Calculated properties

r2SCAN predicts that the (100) In4GeS3 surface in I4/mmm, #139 (slab thickness = 8.4 Å) has a mean distance to the nearest neighbour of 2.754 Å, a distance between the film's outermost nuclei of 6.003 Å and a shortest distance between two atoms of 2.676 Å.